DFT results

According to PBEsol, the band of the bend of GeH bonded to three Si (2 modes per cell) at the reacting site before the step Cl* + H* → HCl(g) (at the two atoms of one dimer (Si-Cl and Ge-H)) on otherwise bare Si(001)-2×1 (2.4 nm² surface cell) (remark: not checked against measurements) has an infrared intensity (per cell, field normal to the surface) of 11 km/mol.